Simulation summary

## AlGaNiPt2Ti (space group Pmm2), SL with (m, n) = (2, 2)
DFT-r2SCAN results
mean distance from Ga to its 12 nearest neighbours: 2.711 Å